compound; symmetry; system; method; WF [eV]
MgLaGa2Al; I-4m2, tetragonal; (100) surface plane, 4.3 Å thick layer; DFT-r2SCAN; 3.55
ordered W0.5Mo0.5C; Imm2, orthorhombic; (100) surface plane, 4.3 Å thick layer; DFT-r2SCAN; 4.39
Mg3Sc4Ru; P4/mmm, tetragonal; (110) surface plane, 9.1 Å thick layer; BEEF-vdW; 3.67
Mo3N2; R-3c; (10-11) surface, 4.2 Å film; DFT-HSE06; 3.78
ZrPd2Cu; Pmmn; (001) surface, 9.7 Å film; r²SCAN+rVV10; 3.87
Pt3CuAl2; P4/mmm, tetragonal; (110) surface plane, 4.0 Å thick layer; TASK; 4.53
Pd8AgGa2; C2/m; (110) surface, 7.6 Å film; DFT-PBEsol; 4.73
Ta5Rh4Pd; P4/mmm, tetragonal; (101) surface plane, 11.2 Å thick layer; DFT-HSE06; 4.01